Simulation summary

La<sub>3</sub>Ir<sub>2</sub>Pt<sub>2</sub>Ge<sub>4</sub> (space group Immm, No. 71)
functional: r²SCAN
DOS(E<sub>F</sub>) (with SOC): 0.53 per eV per atom